First-principles data

According to DD-PBE0 on r2SCAN geometries, an extra Rh atom in amorphous SiO2 with one OH group per six Si (q = +1, mean over supercells) (remark: not checked against measurements; the glass is a bond-switching model) has a barrier to migrate 10 Å from its lowest site of 0.83 eV.